Relaxed structures from a DFT study of the gas-phase ligand exchange IrF6 + Ga(CH3)3 → Ir(CH3)F5 + Ga(CH3)2F

They can include metastable forms and fragments. Learned potentials proposed many of the starting structures.

The products' complex (3 C, 6 F, 1 Ga, 9 H and 1 Ir atoms, quartet), relaxed in ωB97X-D3(BJ):
20
pbc="F F F"
Ir 1.707 0.702 0.392
F 1.275 -0.34 1.843
F 2.302 2.098 1.494
F -1.139 0.194 -2.43
F -0.444 1.175 0.253
F 0.965 -0.725 -0.747
F 1.996 1.71 -1.105
Ga -1.074 -0.295 -0.744
C -3.301 0.985 -0.513
H -2.835 1.893 -0.903
H -3.441 0.88 0.565
H -3.891 0.364 -1.192
C -1.766 -1.835 0.213
H -2.794 -2.074 -0.091
H -1.12 -2.702 0.01
H -1.747 -1.628 1.293
C 3.596 -0.018 0.42
H 3.541 -1.102 0.255
H 4.129 0.479 -0.402
H 4.043 0.24 1.388

An intermediate (3 C, 6 F, 1 Ga, 9 H and 1 Ir atoms, quartet), relaxed in ωB97X-D3(BJ):
20
pbc="F F F"
Ir -2.042 0.879 -0.382
F -3.078 1.384 1.073
F -1.616 2.62 -0.768
F -0.336 0.761 0.615
F -3.579 0.954 -1.416
F -2.291 -0.904 -0.022
F -0.832 0.336 -1.851
Ga 0.947 0.163 -0.853
C 1.14 -1.747 -0.614
H 1.692 -1.962 0.313
H 1.682 -2.197 -1.459
H 0.146 -2.211 -0.54
C 1.882 1.8 -1.295
H 1.172 2.639 -1.301
H 2.352 1.727 -2.288
H 2.67 2.01 -0.557
C 0.037 -1.563 2.821
H 0.578 -2.398 3.272
H -0.798 -1.754 2.144
H 0.276 -0.537 3.107

The reactants' complex (3 C, 6 F, 1 Ga, 9 H and 1 Ir atoms, quartet), relaxed in ωB97X-D3(BJ):
20
pbc="F F F"
Ir -1.675 1.785 -0.583
F -1.967 3.43 -1.377
F -3.529 1.552 -0.404
F -1.572 2.51 1.104
F -1.338 -0.005 0.257
F 0.217 1.972 -0.757
F -1.694 0.898 -2.202
Ga 0.412 -0.749 0.685
C 1.265 -0.689 -1.554
H 1.801 0.259 -1.461
H 0.271 -0.663 -2.015
H 1.83 -1.625 -1.587
C 0.013 -2.657 0.625
H -0.575 -2.903 -0.271
H 0.931 -3.262 0.635
H -0.587 -2.916 1.513
C 1.409 0.568 1.701
H 2.19 1.032 1.083
H 0.722 1.362 2.026
H 1.876 0.102 2.582
